Simulation summary

Crystal & Symmetry & Theory & Refractive index at 589 nm (across c) & Refractive index at 589 nm (along c) \\
\hline
rhombohedral CaMgBiI & R$\bar{3}$m & r²SCAN+rVV10 shifted to the HSE06 gap & 3.18 & 2.97 \\
tetragonal AgAlGeSe$_4$ & I$\bar{4}$ & r²SCAN+rVV10 shifted to the HSE06 gap & 2.93 & 2.89 \\